Calculated properties

When the (211) facet of LiFe2Ga4 intermetallic (I4/mmm) is calculated with r²SCAN, the surface energy is 1.13 J/m².
When the (101) facet of calcium hafnium oxide (CaHf2O5) (P2_1/c) is calculated with r²SCAN, the surface energy is 1.42 J/m².
We ran r²SCAN on the (203) facet of Mn2ZnAl3 intermetallic (Pmma) and found that its surface energy is 1.16 J/m².
When the (112) facet of vanadium cobalt ruthenium silicide (VCoRuSi) (P4/nmm) is calculated with r²SCAN, the surface energy is 2.28 J/m².
When the (110) facet of magnesium palladium hydride (Mg2Pd2H) (Cmce) is calculated with r²SCAN, the surface energy is 1.09 J/m².
When CmNi (010) (Cmcm) is calculated with r²SCAN, the surface energy is 0.85 J/m².
When Ga2Be4Ge3SiN10 (102) (P2_1) is calculated with r²SCAN (remark: may be polar), the surface energy is 1.87 J/m².
We ran r2SCAN+rVV10 on the (311) surface of rock-salt CdTe (Fm-3m) and found that its surface energy is 0.57 J/m².
We ran r²SCAN on the (10-17) surface of Sr4Ru2WO12 (R-3) and found that its surface energy is 0.98 J/m².
When the (116) surface of YFe2B2 (I4/mmm) is calculated with PBEsol, the surface energy is 2.38 J/m².
We ran r2SCAN+rVV10 on the (10-17) facet of potassium titanium telluride (K7Ti8Te16) (R-3m) and found that its surface energy is 0.37 J/m².
When Cr2Se2IBr (10-13) (P3m1) is calculated with r2SCAN+rVV10 (remark: may be polar), the surface energy is 0.53 J/m².